Calculated properties

- Σ9(114) molybdenum bicrystal with a substitutional sulfur impurity at the small-volume boundary site: PET-MAD (a learned potential) segregation energy per defect -2.24 eV, GB energy 0.15 J/m2, grain-boundary free volume 0.596 Å
- Rh Σ11(113) grain boundary with B substituted at the tight site: r2SCAN (our DFT code, on a learned potential's structure, mesh ang: 32) segregation energy per defect -0.33 eV, GB energy 0.0500 J/m2
- (10-12) grain boundary in ruthenium doped interstitially with sulfur at position 1: LDA (VASP, on a learned potential's structure, mesh ang: 32) segregation energy per defect -1.33 eV, GB energy -0.17 J/m2
- Ru(10-12) GB with O_i at site 1 and O_i at site 2: r2SCAN (VASP, on a learned potential's structure, cutoff ev: 450, mesh ang: 32, semicore: True) segregation energy per defect -1.67 eV, GB energy -2.10 J/m2
- Cu Σ7(123) GB with interstitial O at site 1: r2SCAN segregation energy per defect -0.881 eV, GB energy 0.373 J/m2, grain-boundary free volume 0.561 Å, specific resistance 0.779 fΩ m²
- a Σ3(112) grain boundary in Mo with O for its roomy atom, in a 2-fold cell: r2SCAN segregation energy per defect -0.27 eV, grain-boundary free volume 0.616 Å
- tungsten Σ5(310) boundary with an interstitial carbon impurity at site #1: r2SCAN (our DFT code, on a learned potential's structure, grain ang: 18, mesh ang: 24, relaxed ang: 12) segregation energy per defect -2.77 eV, GB energy -0.41 J/m2
- Cu Σ5(210) GB with interstitial C (site 3) in a 2× supercell: r2SCAN (our DFT code, on a learned potential's structure, coarse mesh) segregation energy per defect -0.91 eV, GB energy 0.49 J/m2
- Cu Σ11(113) grain boundary with S substituted at the tight site: r2SCAN (our DFT code, on a learned potential's structure, mesh ang: 32) segregation energy per defect -0.25 eV
- a Σ5(310) grain boundary in W with O in hole 1: r2SCAN segregation energy per defect -3.58 eV, GB energy -1.22 J/m2, grain-boundary free volume 0.582 Å, specific resistance 2.319 fΩ m²
- sulfur-substituted Σ5(210) grain boundary in iridium (roomy site): r2SCAN segregation energy per defect -2.32 eV, grain-boundary free volume 1.54 Å
- a Σ13(510) grain boundary in W with P in hole 3: r2SCAN segregation energy per defect -2.14 eV, GB energy 1.13 J/m2, grain-boundary free volume 0.759 Å
- Σ = 11 (113) CSL boundary in rhodium with one H atom in each of voids 1 and 2: PET-MAD (a learned potential) segregation energy per defect -0.13 eV, GB energy 0.0700 J/m2, grain-boundary free volume 0.422 Å
- a (21-30) grain boundary in Ru with C in hole 2: r2SCAN segregation energy per defect -1.42 eV, GB energy 1.12 J/m2, grain-boundary free volume 0.437 Å, specific resistance 0.699 fΩ m²
- Σ5(310) boundary of molybdenum with its compressed atomic site left vacant in a cell enlarged by a factor of 2: r2SCAN (our DFT code, on a learned potential's structure, mesh ang: 32) segregation energy per defect -1.40 eV, GB energy 2.725 J/m2
- Ru Σ7(0001) twist GB with O_i at site 1 and P_Ru at the loose site: r2SCAN (VASP, on a learned potential's structure, coarse mesh) segregation energy per defect -1.39 eV, GB energy 0.24 J/m2
- Ir Σ11(113) grain boundary with P substituted at the tight site: r2SCAN segregation energy per defect -1.46 eV, grain-boundary free volume 1.11 Å
- Σ17(410) grain boundary in Cu with C at both interstitial site 2 and the loose substitutional site, and S at the tight substitutional site: LDA (VASP, on a learned potential's structure, mesh ang: 32) segregation energy per defect -1.25 eV, GB energy -1.23 J/m2
- Σ5(310) boundary in Cu with co-segregated O (interstitial position 1) and S (open substitutional position): r2SCAN segregation energy per defect -1.24 eV, GB energy -0.99 J/m2, grain-boundary free volume 1.77 Å
- Ir Σ11(113) grain boundary with N at interstitial site 3: LDA (VASP, on a learned potential's structure, mesh ang: 32) segregation energy per defect -1.32 eV
- N-segregated Σ3(111) Co GB (9-fold cell, interstitial site 1): r2SCAN (our DFT code, mesh ang: 32) segregation energy per defect -0.15 eV
- Rh Σ19(331) GB with F substituting for Rh at the open site: r2SCAN segregation energy per defect -2.41 eV, GB energy -1.19 J/m2, grain-boundary free volume 0.903 Å, specific resistance 0.597 fΩ m²
- Σ11(113) GB in Ir with interstitial Si (site 1) and substitutional H (compressed site): LDA (VASP, on a learned potential's structure, mesh ang: 32) segregation energy per defect -0.61 eV, GB energy -0.99 J/m2
- (10-12) grain boundary in Ru with a vacancy at the expanded site: r2SCAN (our DFT code, on a learned potential's structure, grain ang: 16, mesh ang: 50, relaxed ang: 10) segregation energy per defect -0.38 eV